Ca₂Pt₃Au₄ in No. 69 | r2SCAN | plasma frequency: 4.19 eV | rms Fermi velocity: 6.64 ×10⁵ m/s | resistivity times mean free path: 19.1 ×10⁻¹⁶ Ω m² | lowest plasma frequency: 3.94 eV | highest plasma frequency: 4.48 eV | resistivity times mean free path along best axis: 15.6 ×10⁻¹⁶ Ω m²
Ca₂Au₇Ge in No. 115 | r2SCAN | plasma frequency: 4.18 eV | rms Fermi velocity: 6.62 ×10⁵ m/s | resistivity times mean free path: 20.2 ×10⁻¹⁶ Ω m² | lowest plasma frequency: 3.96 eV | highest plasma frequency: 4.28 eV | resistivity times mean free path along best axis: 20.0 ×10⁻¹⁶ Ω m²
ZrTa₂Ir₂Ga₂ in No. 166 | r2SCAN | plasma frequency: 1.55 eV | rms Fermi velocity: 3.04 ×10⁵ m/s | resistivity times mean free path: 68.2 ×10⁻¹⁶ Ω m² | lowest plasma frequency: 1.05 eV | highest plasma frequency: 1.75 eV | resistivity times mean free path along best axis: 56.2 ×10⁻¹⁶ Ω m²
CaAg₃Te₃ in No. 148 | r²SCAN+rVV10 | plasma frequency: 2.52 eV | rms Fermi velocity: 3.76 ×10⁵ m/s | resistivity times mean free path: 31.8 ×10⁻¹⁶ Ω m² | lowest plasma frequency: 2.45 eV | highest plasma frequency: 2.67 eV | resistivity times mean free path along best axis: 28.9 ×10⁻¹⁶ Ω m²
ZrRhB₄ in No. 55 | r2SCAN | plasma frequency: 3.09 eV | rms Fermi velocity: 3.33 ×10⁵ m/s | resistivity times mean free path: 19.3 ×10⁻¹⁶ Ω m² | lowest plasma frequency: 2.59 eV | highest plasma frequency: 3.35 eV | resistivity times mean free path along best axis: 15.5 ×10⁻¹⁶ Ω m²
CsCu2Mn3Te6 in C2/m | r²SCAN+rVV10 | plasma frequency: 2.08 eV | rms Fermi velocity: 3.40 ×10⁵ m/s | resistivity times mean free path: 43.3 ×10⁻¹⁶ Ω m² | lowest plasma frequency: 1.60 eV | highest plasma frequency: 2.38 eV | resistivity times mean free path along best axis: 34.4 ×10⁻¹⁶ Ω m²
HfZr₄Zn₃ in No. 123 | r2SCAN | plasma frequency: 3.08 eV | rms Fermi velocity: 3.24 ×10⁵ m/s | resistivity times mean free path: 18.2 ×10⁻¹⁶ Ω m² | lowest plasma frequency: 1.39 eV | highest plasma frequency: 3.64 eV | resistivity times mean free path along best axis: 13.3 ×10⁻¹⁶ Ω m²
La2Pd2SiP in P-6m2 | r2SCAN | plasma frequency: 3.13 eV | rms Fermi velocity: 4.78 ×10⁵ m/s | resistivity times mean free path: 27.3 ×10⁻¹⁶ Ω m² | lowest plasma frequency: 0.86 eV | highest plasma frequency: 3.79 eV | resistivity times mean free path along best axis: 19.1 ×10⁻¹⁶ Ω m²
Dy₄Rh₇Ge₆ in No. 229 | r2SCAN | plasma frequency: 2.79 eV | rms Fermi velocity: 3.06 ×10⁵ m/s | resistivity times mean free path: 21.0 ×10⁻¹⁶ Ω m²
Zn in P63/mmc | r2SCAN | plasma frequency: 8.52 eV | rms Fermi velocity: 14.6 ×10⁵ m/s | resistivity times mean free path: 10.3 ×10⁻¹⁶ Ω m² | lowest plasma frequency: 8.12 eV | highest plasma frequency: 9.27 eV | resistivity times mean free path along best axis: 9.62 ×10⁻¹⁶ Ω m²
Sr₂Pd₄GaAs₃ in No. 115 | r2SCAN | plasma frequency: 4.29 eV | rms Fermi velocity: 4.90 ×10⁵ m/s | resistivity times mean free path: 13.9 ×10⁻¹⁶ Ω m² | lowest plasma frequency: 3.20 eV | highest plasma frequency: 4.75 eV | resistivity times mean free path along best axis: 11.4 ×10⁻¹⁶ Ω m²
Y₆GeAs₂S₃ in No. 12 | r2SCAN | plasma frequency: 4.20 eV | rms Fermi velocity: 7.88 ×10⁵ m/s | resistivity times mean free path: 22.6 ×10⁻¹⁶ Ω m² | lowest plasma frequency: 4.17 eV | highest plasma frequency: 4.26 eV | resistivity times mean free path along best axis: 21.7 ×10⁻¹⁶ Ω m²
Y₇Rh₂Pd₂ in No. 44 | r2SCAN | plasma frequency: 1.70 eV | rms Fermi velocity: 1.91 ×10⁵ m/s | resistivity times mean free path: 35.7 ×10⁻¹⁶ Ω m² | lowest plasma frequency: 1.47 eV | highest plasma frequency: 1.91 eV | resistivity times mean free path along best axis: 26.9 ×10⁻¹⁶ Ω m²
PdAg7 in Fm-3m | r2SCAN | plasma frequency: 6.81 eV | rms Fermi velocity: 12.2 ×10⁵ m/s | resistivity times mean free path: 14.1 ×10⁻¹⁶ Ω m²
Nb₄SnC₂Sb in No. 187 | r2SCAN | plasma frequency: 4.92 eV | rms Fermi velocity: 5.26 ×10⁵ m/s | resistivity times mean free path: 12.6 ×10⁻¹⁶ Ω m² | lowest plasma frequency: 3.85 eV | highest plasma frequency: 5.38 eV | resistivity times mean free path along best axis: 10.5 ×10⁻¹⁶ Ω m²
MnFe3P4 in Pm | r2SCAN | plasma frequency: 1.68 eV | rms Fermi velocity: 1.64 ×10⁵ m/s | resistivity times mean free path: 33.1 ×10⁻¹⁶ Ω m² | lowest plasma frequency: 1.25 eV | highest plasma frequency: 2.09 eV | resistivity times mean free path along best axis: 18.2 ×10⁻¹⁶ Ω m²
Sc₂Sn₃Bi in No. 141 | r2SCAN | plasma frequency: 3.99 eV | rms Fermi velocity: 5.93 ×10⁵ m/s | resistivity times mean free path: 19.8 ×10⁻¹⁶ Ω m² | lowest plasma frequency: 2.61 eV | highest plasma frequency: 4.53 eV | resistivity times mean free path along best axis: 15.8 ×10⁻¹⁶ Ω m²
TiTaZn₄ in No. 216 | r2SCAN | plasma frequency: 2.56 eV | rms Fermi velocity: 2.60 ×10⁵ m/s | resistivity times mean free path: 21.8 ×10⁻¹⁶ Ω m²
NaGa₄ in No. 139 | r2SCAN | plasma frequency: 5.55 eV | rms Fermi velocity: 11.4 ×10⁵ m/s | resistivity times mean free path: 18.9 ×10⁻¹⁶ Ω m² | lowest plasma frequency: 2.90 eV | highest plasma frequency: 6.48 eV | resistivity times mean free path along best axis: 14.0 ×10⁻¹⁶ Ω m²
Y3Co8Ni in R-3m | r2SCAN | plasma frequency: 3.22 eV | rms Fermi velocity: 2.73 ×10⁵ m/s | resistivity times mean free path: 16.0 ×10⁻¹⁶ Ω m² | lowest plasma frequency: 2.98 eV | highest plasma frequency: 3.63 eV | resistivity times mean free path along best axis: 13.4 ×10⁻¹⁶ Ω m²
Ca₂MgZn₂ in No. 15 | r2SCAN | plasma frequency: 3.98 eV | rms Fermi velocity: 4.91 ×10⁵ m/s | resistivity times mean free path: 16.8 ×10⁻¹⁶ Ω m² | lowest plasma frequency: 3.29 eV | highest plasma frequency: 4.54 eV | resistivity times mean free path along best axis: 14.3 ×10⁻¹⁶ Ω m²
Ti3Pd2Al in Cmmm | r2SCAN | plasma frequency: 4.49 eV | rms Fermi velocity: 4.03 ×10⁵ m/s | resistivity times mean free path: 10.2 ×10⁻¹⁶ Ω m² | lowest plasma frequency: 3.85 eV | highest plasma frequency: 5.04 eV | resistivity times mean free path along best axis: 7.74 ×10⁻¹⁶ Ω m²
MoPt₂Ge₂Si in No. 26 | r2SCAN | plasma frequency: 3.46 eV | rms Fermi velocity: 5.95 ×10⁵ m/s | resistivity times mean free path: 25.5 ×10⁻¹⁶ Ω m² | lowest plasma frequency: 2.38 eV | highest plasma frequency: 4.07 eV | resistivity times mean free path along best axis: 19.5 ×10⁻¹⁶ Ω m²
RhHfTe4 in P2/m | r²SCAN+rVV10 | plasma frequency: 2.70 eV | rms Fermi velocity: 4.44 ×10⁵ m/s | resistivity times mean free path: 32.0 ×10⁻¹⁶ Ω m² | lowest plasma frequency: 1.06 eV | highest plasma frequency: 3.72 eV | resistivity times mean free path along best axis: 18.3 ×10⁻¹⁶ Ω m²